B2 RuAl (Pm-3m), at 12 GPa by PET-MAD-S 1.6 (machine-learned potential) (remark: without LO-TO splitting) -> highest Γ-point phonon frequency 357 1/cm